First-principles data

Within LAK on r²SCAN geometries, an O atom (neighbours Ga at 1.86 Å (which has 4 O), Zn at 1.91 Å (4 O), In at 2.03 Å (5 O); 2.88 Å from the defect) at an O vacancy holding one H (charge -1; as H on metal; the missing O was bonded to 1 In, 1 Ga and 2 Zn; nearest metals In at 1.6 Å, Ga at 1.6 Å, Zn at 2.5 Å, Ga at 2.9 Å and Zn at 2.9 Å) in amorphous indium gallium zinc oxide with an atomic ratio of In:Ga:Zn = 1:1:2 (remark: such values missed their lab check; a learned potential made the glass; metals trap two of the electrons, and in HSE06 such forms are almost never as stable as charge +1) is found to have a quadrupole coupling C_Q of ¹⁷O of 4.92 MHz and a field-gradient asymmetry η of 0.15. Within r²SCAN ΔSCF on r²SCAN+rVV10 geometries, a B atom (bonded to 4 H and B; 1.8 Å above the adsorbate-free surface's top heavy atom) of intact adsorbed B2H6 on bare, unpassivated (001) surface of the monoclinic polymorph of HfO2 (coverage 0.95 per nm²) (remark: not checked against measurements; the surface is metastable, as it has a lower form; at best metastable, as a reacted form is lower; a bond of the surface opens) is found to have a core-level B 1s binding-energy shift (relative to B bonded to 4 H and B in gaseous B2H6) of -0.45 eV, an initial-state part of the B 1s shift (relative to B bonded to 4 H and B in gaseous B2H6) of 1.30 eV and a final-state (screening) part of the B 1s shift (relative to B bonded to 4 H and B in gaseous B2H6) of -1.75 eV. polar orthorhombic (Pca21) Hf0.25Zr0.75O2 with Ga on 6.25% of the cation sites and compensating vacancies on 1.56% of the O sites (stress-free, one quasi-random Zr23Hf7Ga2O63 cell) was studied in r2SCAN, where its mean static permittivity (at fixed strain) equals 27.4, its static permittivity along the long axis a (at fixed strain) equals 21.1, its static permittivity along b (at fixed strain) equals 28.0 and its static permittivity along the polar axis c (at fixed strain) equals 33.1. Within r²SCAN+rVV10, a single CO molecule on a free-standing h-BN monolayer with a triangular vacancy of six B and three N atoms, each of its 9 rim atoms terminated by one H (in its well within the opening) is found to have a widening of the opening (mean in-plane move of the nearest N atoms away from the guest) of 0.01 Å, a widening of the opening (mean in-plane move of the nearest H atoms away from the guest) of 0.00 Å and a widening of the opening (mean in-plane move of the nearest B atoms away from the guest) of 0.00 Å. Within HSE06 on r²SCAN geometries, the recoil ejection of Al(NH3) from the surface of AlN(0001) surface with NH2 on 75 % of the outermost Al atoms and NH3 on the remaining 25 % (kick along the outward normal to the group Al(NH3) as a whole, which has 3 Al-N bonds to the surface and whose Al lies 2.54 Å below the highest atom, 1.00 nm² cell at 0 K) (remark: not checked against measurements) is found to have a frozen-atom removal energy (to take neutral Al(NH3) far away with every atom frozen) of 14.08 eV. Within rev-vdW-DF2, the surface step ZrCl4* + AlCl2* → AlCl3* + ZrCl3* at the Al-terminated (110) facet of D0_23-type ZrAl3 (remark: this method missed its lab check; close to its periodic image, so may depend on the cell's size) is found to have an activation barrier from the separately adsorbed reactants of 0.57 eV. cyclo[CCHCHCHCHCH] adsorbed on Si/Ti-terminated Ti5Si3(0001) was studied in rev-vdW-DF2 (remark: this method missed its lab check; the program warned about an electronic state), where its formation energy (against CH4(g) and H2(g)) equals 4.94 eV. TiN(100) with one Ti at 2.2 Å depth replaced by Mn was studied in rev-vdW-DF2 (remark: this method missed its lab check on pure metals), where its substitution energy (Mn taken from a free Mn atom, Ti returned to solid Ti) equals -0.70 eV and its segregation energy (from the like site 4.2 Å deep, negative if this site is favored) equals -0.23 eV. Within RPBE//r²SCAN+rVV10, the ligand transfer F* + CH3COOH → CH3COO* + HF, which hands CH3COO to a top Si atom (originally bonded to 3 O and 1 F) on alpha-cristobalite SiO2 (101) surface bearing 4.9 F per square nanometre (1.63 nm² cell) (remark: not checked against measurements) is found to have an adsorption energy before reaction (negative if bound) of 0.10 eV, a reaction energy (from the separated reactants to the separated products) of 0.75 eV, a reaction energy (from the separated reactants to the adsorbed products, before desorption) of 0.64 eV and a desorption energy of the gaseous product of 0.12 eV. the gas-phase dissociation PdH(hfac) → PdH + hfac (hfac: hexafluoroacetylacetonato) was studied in B2GP-PLYP-D3(BJ)//ωB97X-D3(BJ) (remark: not checked against measurements), where its bond dissociation energy at 0 K equals 3.06 eV. Within PBEsol on HSE06 geometries, the Ge_Y–V_Y complex in bixbyite Y2O3 (charge -1, spin 1/2, on the Y site with 6 O at a mean 2.28 Å and the Y site with 6 O at a mean 2.28 Å, about C1 symmetry, nucleus: Y with 6 O at 2.20 to 2.50 Å, 2.22 Å from the atom with the most spin) (remark: this charge is never the stable one; the isotropic part lacks core polarization) is found to have an isotropic ⁸⁹Y hyperfine coupling a of 7.51 MHz and an axial ⁸⁹Y hyperfine coupling b (A∥ = a + 2b) of -0.13 MHz. Within TASK, Ga on Si's site near the interface of SiO2 on Si3N4 (1.1 Å into the amorphous SiO2 from interface 2, at a site bonded to 1 N + 3 O) (remark: one site in one model; shallow levels aren't counted) is found to have a stable charge across the gap of amorphous Si3N4 of -1 e.